ordered Hf0.5Zr0.5O2 in #7, fluorine replacing oxygen (F(O)), polar orthorhombic phase, Hf and Zr in alternate (001) planes, charge +1, at a 3-fold site of O, C1 symmetry by RPBE at r²SCAN's lattice → minimum F-Hf bond distance at the defect site 2.145 Å